Calculated properties

Crystal  Symmetry  Case  Functional  Remark  Result
cubic Cs$_2$AgPbF$_6$  Fm-3m, cubic  -  LAK  -  D(E) averaged from about 0.2 eV below to about 0.2 eV above E$_F$ 0.156 states/eV per atom
MgZn2S2Se  Imm2  -  M11  -  computed minimum vertical band gap 8.032 eV
Cd2STe  P-4m2  +1.2% uniaxial strain along [100]  LDA  -  computed minimum vertical band gap 0.372 eV
cubic KVBr$_6$  F-43m, cubic  -  vdW-DF3-opt1  -  volume per atom 31.0 Å3/atom
TiSnS2Se2  P-3m1  at 6 GPa  HSE06+D3(BJ)  -  volume per atom 19.1 Å3/atom
orthorhombic CrGa  Cmcm, orthorhombic  -  mBEEF  -  D(E) averaged from about 0.2 eV below to about 0.2 eV above E$_F$ 0.826 states/eV per atom; avg. Fermi velocity v$_F$ 2.427 10⁵ m/s; spin polarization near E$_F$ 43.83 %; largest on-site spin moment 1.116 μB
hexagonal Hf$_2$GeN  P6$_3$/mmc, hexagonal  -  PBEsol  -  D(E) averaged from about 0.2 eV below to about 0.2 eV above E$_F$ 0.350 states/eV per atom; polycrystalline shear modulus in the Voigt-Reuss-Hill approximation 95.28 GPa; isotropic Young's modulus in the Voigt–Reuss–Hill (VRH) scheme 243.4 GPa; elastic stiffness coefficient c$_{11}$ 274.1 GPa; elastic stiffness coefficient c$_{12}$ 108.0 GPa; elastic stiffness coefficient c$_{13}$ 147.4 GPa
Na2PdO3  C2/m  -  PBEsol  -  polycrystalline shear modulus in the Voigt-Reuss-Hill approximation 57.35 GPa; isotropic Young's modulus in the Voigt–Reuss–Hill (VRH) scheme 144.6 GPa; ν$_{VRH}$ 0.261; v$_L$ (polycrystal) 5.942 km s⁻¹; v$_t$ (polycrystal) 3.379 km s⁻¹
WNbMo3  R3m  -  r²SCAN  -  volume per atom 16.1 Å3/atom
AuCu I  -  -1.6% uniaxial strain along [001]  revTPSS  doubtful  avg. Fermi velocity v$_F$ 9.509 10⁵ m/s
CsMgN3O6  R3  -  PBEsol  without LO-TO splitting  top zone-centre optical mode 1392 1/cm
tetragonal Rb$_2$ZnCl$_2$Br$_2$  I4/mmm, tetragonal  -  PBEsol  -  polycrystalline shear modulus in the Voigt-Reuss-Hill approximation 8.27 GPa; isotropic Young's modulus in the Voigt–Reuss–Hill (VRH) scheme 21.76 GPa; elastic stiffness coefficient c$_{11}$ 35.78 GPa; elastic stiffness coefficient c$_{12}$ 11.64 GPa; elastic stiffness coefficient c$_{13}$ 11.76 GPa